r²SCAN predicts that N_O in a-InGaZnO4 (on O site, pre-defect bond distances to Ga/Zn/In = 1.82/2.01/2.11 Å) (remark: a learned potential made the glass; not checked against measurements, and a related check on crystals missed; one site in one model) has an incorporation energy of ½N2 into the O vacancy (initial charge 0, final charge -1, Fermi energy at the CBM, negative if exothermic) of -0.06 eV and an incorporation energy of ½N2 into the O vacancy (initial charge +2, final charge -1, Fermi energy at the CBM, negative if exothermic) of -0.25 eV.